When gaseous SbFCl2 (name: dichlorofluoroantimony) is calculated with CCSD(T)//ωB97X-D3(BJ) (remark: not checked against measurements), the vertical ionization potential is 11.01 eV, the adiabatic ionisation potential (AIP) is 10.70 eV, the vertical EA is 0.32 eV, the adiabatic electron affinity is 1.66 eV and the anion vertical detachment energy is 3.48 eV.
When gaseous SnMe3F (name: fluorotrimethyltin) is calculated with ωB97M-V//ωB97X-D3(BJ) (remark: not checked against measurements), the vertical ionization potential is 10.19 eV and the adiabatic ionisation potential (AIP) is 9.23 eV.
When gaseous MoOF4 (name: tetrafluorooxomolybdenum) is calculated with PBE0-D3(BJ)//ωB97X-D3(BJ) (remark: not checked against measurements), the vertical ionization potential is 14.12 eV, the adiabatic ionisation potential (AIP) is 13.19 eV, the vertical EA is 2.81 eV, the adiabatic electron affinity is 3.34 eV and the anion vertical detachment energy is 3.84 eV.
When gaseous SnEtCl2 (name: dichloro(ethyl)tin) is calculated with B2GP-PLYP-D3(BJ)//ωB97X-D3(BJ) (remark: not checked against measurements), the vertical ionization potential is 8.50 eV, the adiabatic ionisation potential (AIP) is 7.65 eV, the vertical EA is 2.42 eV, the adiabatic electron affinity is 3.06 eV and the anion vertical detachment energy is 3.43 eV.
When gaseous TaCl4 (name: tantalum tetrachloride) is calculated with CCSD(T)//ωB97X-D3(BJ) (remark: not checked against measurements), the vertical ionization potential is 7.55 eV, the adiabatic ionisation potential (AIP) is 7.13 eV and the vertical EA is 1.50 eV.
We ran B2GP-PLYP-D3(BJ)//ωB97X-D3(BJ) on gaseous CoF3 (name: cobalt trifluoride) (remark: not checked against measurements) and found that its vertical ionization potential is 13.54 eV and its vertical EA is 3.51 eV.
We ran CCSD(T)//ωB97X-D3(BJ) on gaseous GeFBr2 (name: dibromofluorogermyl radical) (remark: not checked against measurements) and found that its vertical ionization potential is 9.54 eV, its adiabatic ionisation potential (AIP) is 8.49 eV, its vertical EA is 3.04 eV, its adiabatic electron affinity is 3.85 eV and its anion vertical detachment energy is 4.44 eV.
We ran PBE0-D3(BJ)//ωB97X-D3(BJ) on gaseous Ti(vinyl)4 (name: tetravinyltitanium) (remark: not checked against measurements) and found that its vertical ionization potential is 8.94 eV, its adiabatic ionisation energy to the rearranged cation is 4.85 eV, its vertical EA is 0.66 eV, its adiabatic electron affinity is 1.28 eV and its anion vertical detachment energy is 1.61 eV.
When gaseous Mo(EtCp)2H (name: bis(ethylcyclopentadienyl)hydridomolybdenum) is calculated with ωB97M-V//ωB97X-D3(BJ) (remark: not checked against measurements), the vertical ionization potential is 5.98 eV, the vertical EA is 0.45 eV, the adiabatic electron affinity is 0.61 eV and the anion vertical detachment energy is 0.68 eV.
We ran PBE0-D3(BJ)//ωB97X-D3(BJ) on gaseous Zn(SiH3) (name: (silyl)zinc) (remark: not checked against measurements) and found that its vertical ionization potential is 7.13 eV, its adiabatic ionisation potential (AIP) is 6.90 eV, its vertical EA is 0.94 eV, its adiabatic electron affinity is 1.25 eV and its anion vertical detachment energy is 1.48 eV.
When gaseous C6F6 (name: hexafluorobenzene) is calculated with PBE0-D3(BJ)//ωB97X-D3(BJ), the vertical ionization potential is 9.97 eV and the adiabatic ionisation potential (AIP) is 9.55 eV.
We ran ωB97M-V//ωB97X-D3(BJ) on gaseous Zr(NH2)2 (name: diamidozirconium) (remark: not checked against measurements; a ground state's spin is unsure; spin-contaminated; not a one-electron transition, so may not be a spectrum's first strong band) and found that its vertical ionization potential is 6.07 eV.